formula; space group; system; theory; remark; surface energy [J/m2]
Be4 Se1 Te3(201); P-4m2; -; r2SCAN; may be polar; 0.57
LiTlBr4; I-4; (102) surface; r2SCAN+rVV10; -; 0.25
rhombohedral perovskite LaCrO₃(10-14); -; -; r2SCAN+U; -; 1.46
pyrochlore Bi₂Tc₂O₇(100); -; -; r2SCAN+rVV10; -; 1.41